{"compound": "Au₅Ag₂Zn₅", "space_group": "No. 12", "system": "Co_{Au} (next to 4 Ag, 2 Au and 6 Zn), 1 in 15", "method": "DFT (r2SCAN)", "spin polarisation near the Fermi level [%]": -2.62, "net spin moment of the cell [μB]": 1.785, "largest spin moment on one atom [μB]": 1.879}
{"compound": "RuAgCu₂", "system": "(112̄0) slab, about 8 Å thick, with Pt for the outermost Ag", "method": "DFT (PBEsol)", "calculated band gap [eV]": 0.00}
{"compound": "Zr₅FePt₂", "space_group": "No. 55", "method": "DFT (PBEsol)", "bulk modulus [GPa]": 134}
{"compound": "K₃TcC₄N₄O₂", "space_group": "No. 2", "system": "neutral v_{K} (4-fold site), 28-atom cell", "method": "DFT (LDA)", "net spin moment of the cell [μB]": 0.999, "largest spin moment on one atom [μB]": 0.338}